{"formula": "rhombohedral Hf5CN4", "sg": "R-3m", "case": "neutral oxygen in an interstitial position, 30-atom host supercell, chemical potentials taken from the elemental phases", "xc": "LDA", "remark": "doubtful: it includes the strain energy of another functional's geometry", "E_form [eV]": -1.52}
{"formula": "monoclinic Mg3Sr3N4", "sg": "P2/m", "case": "neutral magnesium monovacancy (10-fold site), 30-atom host supercell, chemical potentials taken from the elemental phases", "xc": "GGA-PBE", "E_form [eV]": 3.47}
{"formula": "hexagonal SnNaSb", "sg": "P63mc", "case": "neutral tin on the sodium site, 24-atom host supercell, chemical potentials taken from the elemental phases", "xc": "r²SCAN", "E_form [eV]": 1.88}
{"formula": "monoclinic Zn2Cd2SSe3", "sg": "Pm", "case": "neutral sulfur on the selenium site (site 3 of 3), 32-atom host supercell, chemical potentials taken from the elemental phases", "xc": "optB88-vdW", "remark": "doubtful: it includes the strain energy of another functional's geometry", "E_form [eV]": -0.45}
{"formula": "CoNi3Si8", "sg": "Pm-3m", "case": "neutral Si vacancy, 24-atom cell, from the pure elements", "xc": "SevenNet-l3i5 (machine-learned potential)", "E_form [eV]": 0.61}
{"formula": "rhombohedral AlInO3", "sg": "R32", "case": "neutral indium on the aluminum site, 40-atom host supercell, chemical potentials taken from the elemental phases", "xc": "SevenNet-0 (machine-learned potential)", "E_form [eV]": 3.71}
{"formula": "Al3PAs2", "sg": "I-4m2", "case": "neutral Al vacancy (next to 4 As), 30-atom cell, from the pure elements", "xc": "r²SCAN", "E_form [eV]": 4.61}
{"formula": "Ge2SiN4", "sg": "I-42d", "case": "neutral Ge vacancy, 28-atom cell, from the pure elements", "xc": "MACE-MPA-0 (machine-learned potential)", "E_form [eV]": 7.11}
{"formula": "trigonal GeBiSb3Te7", "sg": "P3m1", "case": "neutral germanium on the tellurium site (site 6 of 7), 36-atom host supercell, chemical potentials taken from the elemental phases", "xc": "rev-vdW-DF2", "E_form [eV]": 1.57}
{"formula": "ZrAs2", "sg": "Pnma", "case": "neutral As vacancy (8-fold site), 24-atom cell, Zr-rich", "xc": "PET-OMAD-S (machine-learned potential)", "E_form [eV]": -0.21}
{"formula": "rhombohedral NbHfCN", "sg": "R3m", "case": "neutral niobium monovacancy, 28-atom host supercell, chemical potentials taken from the elemental phases", "xc": "r²SCAN", "E_form [eV]": 3.05}
{"formula": "cubic SnHgNa2", "sg": "F-43m", "case": "neutral mercury monovacancy, 32-atom host supercell, chemical potentials taken from the elemental phases", "xc": "revPBE+D3(BJ)", "remark": "doubtful: it includes the strain energy of another functional's geometry", "E_form [eV]": 1.24}